r2SCAN + SOC run on C15H12AuNO2 [No. 2] finished: valence-band spin splitting = 0.00 meV, valence-band linear Rashba/Dresselhaus spin-splitting coefficient = 0.00 eV Å, spin-orbit-induced spin splitting in the conduction band = 0.00 meV, spin-splitting strength α in the conduction band = 0.00 eV Å
r2SCAN run on Au1 Ir3 Zn4 [No. 139] finished: imaginary dielectric function ε2 (interband only) at 3 eV = 11, imaginary dielectric function ε2 (interband only) at 5 eV = 8.0
r2SCAN+rVV10 shifted to the HSE06 gap run on Bi2 Pb1 Se4 [No. 166] finished: long-wavelength limit of the optical refractive index n∞ = 4.06, electronic part of the relative permittivity (εel) = 16.5, index of refraction at 589 nm = 5.57, double refraction at long wavelengths = 0.122, birefringence at a wavelength of 589 nm = 1.152, E_onset (direct absorption, α = 1/μm) = 1.45 eV
r2SCAN+U+rVV10 shifted to the HSE06 gap run on Br6 Mo1 Na1 Tl1 [No. 163] finished: ordinary index no at 589 nm (E ⊥ c) = 2.32, refractive index along the c axis at 589 nm = 2.24
r2SCAN+rVV10 run on P1 Sb1 Se3 [No. 62] finished: effective mass of holes in the b direction = 0.29 mₑ, hole effective mass along a = 0.49 mₑ, c-axis hole effective mass = 1.6 mₑ
r2SCAN+rVV10 run on PtTe2I [C2/m] finished: mean Bader charge on platinum atoms = -0.52 e, mean Bader charge on tellurium atoms = 0.42 e, mean Bader charge on iodine atoms = -0.32 e
r2SCAN run on Na1 O8 Sb5 [No. 2] finished: main component Vzz of the EFG tensor at Na = 0.86 ×10²¹ V/m², asymmetry parameter of the electric field gradient at Na = 0.56, unsigned quadrupole coupling constant (QCC) of Na = 2.16 MHz, highest NQR transition frequency for Na = 1.13 MHz
r2SCAN run on Co7 W1 [No. 187] finished: NN Co–Co separation = 2.43 Å, nearest-neighbour W–Co distance = 2.51 Å
r2SCAN run on Au4 Ca1 Ga4 [No. 137] finished: average QTAIM atomic volume of Ca = 15.6 Å^3, average QTAIM atomic volume of Au = 25.0 Å^3, average QTAIM atomic volume of Ga = 15.3 Å^3
r2SCAN run on Sr2NiIrAl4 [Amm2] finished: formation energy per atom = -0.58 eV per atom
r2SCAN+U shifted to the HSE06 gap run on Cs1 F8 K2 U1 [No. 139] finished: E_onset (direct absorption, α = 1/μm) = 5.72 eV, calculated absorption onset energy minus bandgap = 2.31 eV, E_onset (direct absorption, α = 10/μm) = 5.79 eV, direct absorption coefficient at 589 nm = 0.00 per μm, ideal solar cell efficiency for a 0.5 μm thick absorber with direct absorption only = 0.0 %
r2SCAN+rVV10 run on C3H5N5O2 [No. 15] finished: electron band mass = 8.90 mₑ
r2SCAN run on YScRh2 [P4/mmm] finished: D(EF) = 0.35 per eV per atom
r2SCAN run on HfTiMnIr [F-43m] finished: shear modulus = 101 GPa, elastic modulus (E) = 261 GPa, Poisson's coefficient ν = 0.29, density ρ = 12.9 g/cc, bulk modulus (K) = 211 GPa, A^U = 0.32
r2SCAN run on Au2 Cu3 Ga2 [No. 12] finished: total DOS at the Fermi energy calculated with SOC = 0.26 per eV per atom
r2SCAN run on Ba1 F11 Sn2 [No. 65] finished: main component Vzz of the EFG tensor at Ba = 2.34 ×10²¹ V/m², asymmetry parameter of the electric field gradient at Ba = 0.97, unsigned quadrupole coupling constant (QCC) of Ba = 13.4 MHz, highest NQR transition frequency for Ba = 7.66 MHz, main component Vzz of the EFG tensor at Sn = 19.9 ×10²¹ V/m², asymmetry parameter of the electric field gradient at Sn = 0.04